First-principles data

We ran B2GP-PLYP-D3(BJ)//ωB97X-D3(BJ) on the gas-phase ion-pair formation e⁻ + MoCpMe → MoMe⁺ + Cp⁻ + e⁻ (remark: not checked against measurements) and found that its thermochemical reaction threshold ΔE(0 K) is 8.95 eV.

We ran rev-vdW-DF2 on the reaction Cu(acac)* → Cu* + acac* on Cu(111) (acac: acetylacetonate) (remark: this method puts whole depositions too far uphill) and found that its reaction energy for separately adsorbed reactants and products is 0.56 eV.

When polar orthorhombic (Pca21) HfO2 with Ba on 6.25% of the cation sites and compensating vacancies on 3.12% of the O sites ((001) film at +2% biaxial strain, one quasi-random Hf30Ba2O62 cell) is calculated with GGA-PBEsol (remark: not checked against measurements), the tr(ε^S)/3 (static, relative) is 26.5, the κ along the surface normal of the film (static, fixed strain) is 27.1, the orientationally averaged ε∞ is 5.05, the εa at fixed strain (static, long axis) is 24.4, the static dielectric constant along b at fixed strain is 27.9 and the polar-axis (c) static dielectric constant, strain-clamped is 27.1.

When an O atom (bonded to 4 In at 2.17 to 2.31 Å) in amorphous In-Ga-O with In:Ga = 3:1 (pristine, quenched model 2) is calculated with HSE06 on r²SCAN geometries (remark: such values missed their lab check; a learned potential made the glass; the sign means little, as η is near 1), the NQCC C_Q for ¹⁷O is 2.49 MHz.